Simulation summary

CaMoSiO5 (C2/c) / r²SCAN / largest atomic spin magnetic moment: 1.208 Bohr magnetons
Ca2Co4Ge3P (P4mm) / r²SCAN+rVV10 (remark: doubtful: it includes the strain energy of another functional's geometry) / ΔEf: -0.54 eV atom⁻¹
Mo4S10Ta (Cm), 2D sheet, 1 layer / r²SCAN+D3(BJ) / average nearest-neighbour interatomic distance: 2.406 Å / distance between the outermost atomic planes: 3.115 Å / unit cell dimension a: 3.215 Å / unit-cell parameter b: 27.83 Å
FeNbO6Sr2 (P21/c) / GAM (remark: not the ground state) / largest atomic spin magnetic moment: 4.037 Bohr magnetons
Bi2La3Sb2Y (Cmmm) / LAK (remark: doubtful: it includes the strain energy of another functional's geometry) / E_mix (ref. La3YSb4 and La3YBi4, both Cmmm): 6.110 meV per atom
AlGa (R-3m), neutral H interstitial, under -1.5% of biaxial strain in the (0001) plane ({111} on the underlying cubic axes), 32-atom cell / r²SCAN / mean density of states in a window of roughly ±0.4 eV centred on EF: 0.371 states/eV per atom
Ga2NP (Pmc21) / v2-sregTM / calculated smallest direct gap: 0.394 eV
Rb2CaZn2Se4 (C2/m), (010) surface, 6.2 Å film / BEEF-vdW / EA: 3.44 eV